Calculated properties

[r2SCAN] amorphous InGaZnO4 (cooled at 270 K/ps), Zn atom (neighbours O at 1.86, 1.88 and 1.89 Å; nearest metal Zn at 3.09 Å; 2.22 Å from the defect) at an O vacancy (charge +2; the missing O was bonded to 1 Ga and 2 Zn; nearest metals Zn at 2.2 Å, Zn at 2.4 Å, Ga at 2.5 Å, Ga at 2.7 Å and Ga at 2.7 Å) (remark: not checked against measurements; a learned potential made the glass; includes a lasting rearrangement of the glass; without the cell's charged background, about 0.2 eV higher per unit of positive charge; with the core hole its sign may differ): Zn 1s binding energy shift in the initial-state approximation, relative to the Zn mean in the pristine film = 0.50 eV, Zn 1s binding energy shift without final-state effects, relative to the same atom in the absence of the defect = 1.03 eV
[r2SCAN] amorphous In-Zn-O with In:Zn = 1:3, Zn atom (neighbours O at 1.96, 1.96 and 2.08 Å; H at 1.67 Å; nearest metal Zn at 2.76 Å; 1.67 Å from the defect) at an O vacancy holding two H (charge +2; as one H on metal and a hydroxyl; the missing O was bonded to 1 In and 3 Zn; nearest metals Zn at 2.0 Å, Zn at 2.3 Å, Zn at 2.4 Å, In at 2.4 Å and Zn at 3.2 Å) (remark: not checked against measurements; a learned potential made the glass; without the cell's charged background, about 0.2 eV higher per unit of positive charge; with the core hole its sign may differ): Zn 1s binding energy shift in the initial-state approximation, relative to the Zn mean in the pristine film = 0.82 eV, Zn 1s binding energy shift without final-state effects, relative to the same atom in the absence of the defect = 0.69 eV
[r2SCAN] amorphous In-Ga-Zn-O (In:Ga:Zn = 2:1:1), Zn atom (bonded to 4 O; 3.41 Å from the defect) at interstitial H (charge -1; as a hydroxyl; nearest metals Ga at 2.3 Å, Ga at 2.4 Å, Zn at 2.6 Å, Zn at 2.6 Å and Zn at 2.6 Å) (remark: not checked against measurements; a learned potential made the glass; it may ionize in a larger cell; metals trap two of the electrons, and in HSE06 such forms are almost never as stable as charge +1; without the cell's charged background, about 0.2 eV higher per unit of positive charge; with the core hole its sign may differ): Zn 1s binding energy shift in the initial-state approximation, relative to the Zn mean in the pristine film = -0.29 eV, Zn 1s binding energy shift without final-state effects, relative to the same atom in the absence of the defect = 0.17 eV
[r2SCAN] amorphous In-Ga-Zn-O (In:Ga:Zn = 5:1:6), Zn atom (with a share of the trapped electrons; neighbours O at 1.91, 2.00 and 2.04 Å; nearest metal In at 2.65 Å; 2.9 Å from the defect) at interstitial H (charge -1; as a hydroxyl; nearest metals Zn at 2.5 Å, In at 2.6 Å, In at 2.6 Å, Ga at 2.7 Å and Zn at 2.9 Å) (remark: not checked against measurements; a learned potential made the glass; it may ionize in a larger cell; metals trap two of the electrons, and in HSE06 such forms are almost never as stable as charge +1; without the cell's charged background, about 0.2 eV higher per unit of positive charge; with the core hole its sign may differ): Zn 1s binding energy shift in the initial-state approximation, relative to the Zn mean in the pristine film = 0.14 eV, Zn 1s binding energy shift without final-state effects, relative to the same atom in the absence of the defect = 0.32 eV